Simulation summary

When an O atom (of a hydroxyl; neighbours Zn at 1.99 Å (which has 4 O), Zn at 2.07 Å (4 O), Zn at 2.08 Å (5 O); H at 0.988 Å; 0.99 Å from the defect) at interstitial H (charge -1; as a hydroxyl; nearest metals Zn at 2.3 Å, Zn at 2.6 Å, Zn at 2.6 Å, In at 2.7 Å and Zn at 2.9 Å) in InGaZnO4 (amorphous, quench rate = 3 K/ps) is calculated with DFT (r2SCAN) (remark: such values missed their lab check; a learned potential made the glass; metals trap two of the electrons, and in HSE06 such forms are almost never as stable as charge +1; includes a lasting rearrangement of the glass), the electric quadrupole coupling constant C_Q of the O-17 nucleus is -4.85 MHz and the quadrupole asymmetry parameter η is 0.84.